1. tetragonal Ag3SiS4 [I-42m]: r2SCAN unscreened intraband plasma energy 2.04 eV, smallest principal Drude plasma energy ħω_p 1.58 eV, energy of the lowest plasmon mode 1.45 eV, width Δ(ħω) of the transparency band above the plasmon 0.06 eV, αs (opaque sample) 75 %, fraction of daylight transmitted by a 10-nm-thick film 92 %
2. monoclinic Zn3Mg2Sr2 [C2/m]: r2SCAN CIELAB lightness 88, CIELAB a* 1, b* value 4, chroma in the CIE L*a*b* colour space 4